Calculated properties

GaPd<sub>2</sub>LaGe (100) surface in P4/nmm, No. 129, slab thickness = 8.6 Å by HSE06 -> work function φ 3.87 eV
GaCuCa<sub>4</sub> in I422, No. 97, neutral vacancy on the copper sublattice (V<sub>Cu</sub>), 24 atoms/cell by r2SCAN -> average outward relaxation of the first-neighbor shell around the defect 0.097 Å, maximum host-atom displacement Δr<sub>max</sub> 0.240 Å
CrTl<sub>2</sub>AgCl<sub>6</sub> in C2/m, No. 12, neutral native chlorine interstitial (Cl<sub>i</sub>), 30 atoms/cell by r2SCAN -> theoretical largest gap near E<sub>F</sub> 1.876 eV, theoretical E<sub>LUMO</sub> − E<sub>HOMO</sub> 0.051 eV
TiIn3 in I4/mmm by PBEsol+DMFT -> largest screened d-shell local moment in the paramagnetic phase 0.242 μB, maximum equal-time d-shell moment 1.720 μB, quasiparticle mass enhancement 1/Z 1.225
barium thioaluminate (100) surface in P4/nbm, No. 125, slab thickness = 7.7 Å by PBEsol -> ionisation energy 6.32 eV
CdZn2SeTe2 in Cm, As substituting for Te (next to 2 Cd and 2 Zn), 1 in 12 by r2SCAN -> a-axis lattice constant 14.31 Å, unit-cell edge length b 4.222 Å, unit cell dimension c 6.156 Å, average bond length at the dopant site (4 nearest neighbors) 2.513 Å, volume change per atom -1.515 %
CaZr5N6 in C2/m by HISS -> theoretical band-gap energy 0.00 eV
HgNaF<sub>3</sub> in R3c, No. 161 by HSE06 -> cell volume per atom 15.2 Å³ per atom
Sn<sub>4</sub>PbHgTeSSe<sub>4</sub> in Cmmm, No. 65 by r2SCAN-L (remark: doubtful: it includes the strain energy of another functional's geometry) -> formation energy from the elements -0.36 eV per atom
PtCo<sub>4</sub>Fe<sub>3</sub> in I4/mmm, No. 139, neutral cobalt-on-iron antisite defect (Co<sub>Fe</sub>) (14-fold site), 32 atoms/cell by r2SCAN -> average outward relaxation of the first-neighbor shell around the defect -0.006 Å, maximum host-atom displacement Δr<sub>max</sub> 0.013 Å
Mo<sub>17</sub>SrC<sub>18</sub> in R3m, No. 160 by LAK -> average DOS within approximately ±0.4 eV of the Fermi level 0.364 states/eV per atom
RhWV<sub>2</sub> (110) surface in P4/mmm, No. 123, slab thickness = 8.6 Å by r2SCAN -> γ<sub>surf</sub> 2.68 J/m^2
Cu<sub>16</sub>Au<sub>3</sub>AgHf<sub>4</sub> in P-43m, No. 215 by r2SCAN -> cell volume per atom 13.6 Å³ per atom
AlMo (110) surface in Fd-3m, No. 227, slab thickness = 6.5 Å by HSE06 (remark: doubtful: it includes the strain energy of another functional's geometry) -> γ<sub>surf</sub> 2.31 J/m^2
Pt<sub>2</sub>ThB<sub>2</sub>C (100) surface in I4/mmm, No. 139, slab thickness = 3.8 Å by r2SCAN -> γ<sub>surf</sub> 1.90 J/m^2
SnAlTi<sub>4</sub>C<sub>2</sub> (11-20) surface in P-6m2, No. 187, slab thickness = 7.7 Å by HSE06 (remark: doubtful: it includes the strain energy of another functional's geometry) -> γ<sub>surf</sub> 2.39 J/m^2
Cu<sub>2</sub>AgNi in I4/mmm, No. 139, neutral copper-on-silver antisite defect (Cu<sub>Ag</sub>), pure-element reservoirs, 32-atom supercell by PBEsol -> formation energy -0.32 eV
Sr2CaPbS4 in P2/m, neutral Ca-on-Sr antisite (site 1 of 2), 32-atom cell, from the pure elements by r2SCAN+rVV10 (remark: doubtful: it includes the strain energy of another functional's geometry) -> formation energy 0.07 eV
CdPb<sub>2</sub>SeTe<sub>2</sub> (11-20) surface in P3m1, No. 156, slab thickness = 4.4 Å by WC -> EA 3.87 eV
AgLa<sub>2</sub>P<sub>2</sub>O (110) surface in C2/m, No. 12, slab thickness = 4.0 Å by r2SCAN+D3(BJ) -> ionisation energy 2.92 eV
LiTlSe2 in I-42d, (110) surface, 4.2 Å film by HSE06 -> average nearest-neighbor distance 2.585 Å, film thickness measured between the outermost atomic centers 2.469 Å, minimum nearest-neighbour distance 2.559 Å
A15 RhCr<sub>3</sub> by r2SCAN -> average DOS within approximately ±0.4 eV of the Fermi level 1.373 states/eV per atom
Mn<sub>3</sub>Cr<sub>3</sub>O<sub>8</sub> in C2/m, No. 12, neutral vacancy on the chromium sublattice (V<sub>Cr</sub>) (site 2 of 2), pure-element reservoirs, 28-atom supercell by HSE06 (remark: not the ground state) -> formation energy 7.08 eV
Zn<sub>6</sub>Ni<sub>5</sub>Mn (001) surface in Immm, No. 71, slab thickness = 5.6 Å by r2SCAN -> average DOS within approximately ±0.2 eV of the Fermi level 0.490 states/eV per atom, spin polarization near the Fermi level -14.90 %, largest single-site spin moment (m<sub>max</sub>) 3.783 μB